First-principles data

HSE run on interstitial H near the SiO2/Si0.75Ge0.25(001) interface, with Si0.75Ge0.25 strained to match Si, 2.0 Å into the amorphous SiO2 from interface 2, bonded to 1 O at charge +1, bonded to 1 H at charge -1 (remark: one site in one model; the defect moves or rebonds away from this site; its depth differs with its charge; this method missed its lab check) finished: transition level above valence band of Si0.75Ge0.25 (+1/-1) = 0.61 eV, transition level below conduction band of Si0.75Ge0.25 (+1/-1) = 0.30 eV, transition level above valence band of amorphous SiO2 (+1/-1) = 4.88 eV, transition level below conduction band of amorphous SiO2 (+1/-1) = 2.59 eV
HSE run on H interstitial near the interface between HfO2/SiO2 and Si0.75Ge0.25(001) strained to Si, 6.6 Å into the Si0.75Ge0.25 from interface 4, the lower (001) face of Si0.75Ge0.25 against SiO2, bonded to 2 Si at charge +1, bonded to 1 Si at charge -1 (remark: one site in one model; this method missed its lab check) finished: transition level above valence band of Si0.75Ge0.25 (+1/-1) = 0.50 eV, transition level below conduction band of Si0.75Ge0.25 (+1/-1) = 0.41 eV, transition level above valence band of amorphous HfO2 (+1/-1) = 3.98 eV, transition level below conduction band of amorphous HfO2 (+1/-1) = 1.58 eV, transition level above valence band of amorphous SiO2 (+1/-1) = 4.55 eV, transition level below conduction band of amorphous SiO2 (+1/-1) = 2.93 eV